[HSE06] Ca3Ag2Ga (P4/mmm): E_f = -0.32 eV/atom
[MS-PBEl] Ti3ZnAl (Cmcm) (remark: doubtful: it includes the strain energy of another functional's geometry): E_f = -0.26 eV/atom
[PET-MAD-S 1.6 (machine-learned potential)] SrBiCuS2Se (Cmcm): E_f = -1.04 eV/atom
[HSE06] Fe3As (P63/mmc) (remark: doubtful: it includes the strain energy of another functional's geometry): E_f = -0.11 eV/atom
[r²SCAN+SOC] TaVSi (Pnma) (remark: doubtful: it includes the strain energy of another functional's geometry): E_f = -0.68 eV/atom
[BEEF-vdW] Ba2AgSi (R3m) (remark: doubtful: it includes the strain energy of another functional's geometry): E_f = -0.28 eV/atom
[HSE06] MnGa12 (Im-3) (remark: doubtful: it includes the strain energy of another functional's geometry): E_f = 0.06 eV/atom
[HSE06] α-BaCu2S2: E_f = -1.15 eV/atom